Calculated properties

r2SCAN+rVV10 gives a neutral Se atom on Ge's site in Cl-terminated Ge(110) (cell cross-section 1.36 nm² parallel to the surface) (remark: includes a rearrangement of the surface; includes the strain of a crowded layer) an average Se–host bond length for Se in the third atomic layer of 2.59 angstrom.